{"formula": "free-standing α-PbO2-type (Pbcn) SnO2(001) slab with 6 cation layers", "case": "indexed on a 4.7 × 5.7 × 5.2 Å cell, 2×1 cell, with 3 HF taken up on each face per 54 Å² cell", "xc": "r²SCAN+rVV10", "remark": "not checked against measurements", "average M–OH bond length for surface OH coordinated to 2 cations [Å]": 2.09, "mean Bader charge of surface μ_2-OH [e]": -0.59}